First-principles data

| Crystal | Method | Remark | Result |
|---|---|---|---|
| hexagonal CdSe(0001)A with a hexagonal MoSe$_2$(0001) overlayer | r²SCAN+rVV10 | - | work of separation 0.332 J/m²; shortest distance across 3.25 Å; interface dipole -0.285 eV |
| TiAl3-type NbGa$_3$(101) with a hexagonal Hf(10$\bar{1}$1) overlayer | r²SCAN+rVV10 | - | work of separation 3.68 J/m²; shortest distance across 2.64 Å; contact potential -0.456 eV |
| scheelite-type CaWO$_4$(001) with a tetragonal CoPt(001) overlayer | r²SCAN+rVV10 | this method failed a lab check: work of separation | work of separation 1.19 J/m² |
| hexagonal TaB$_2$(10$\bar{1}$2) with a tetragonal TiAl(001) overlayer | r²SCAN+rVV10 | - | work of separation 5.53 J/m²; shortest distance across 2.20 Å; contact potential -0.296 eV |